BaSrO2 (11-20) (R-3m, #166), t_film = 7.6 Å | vdW-DF-cx | ionization potential 2.3 eV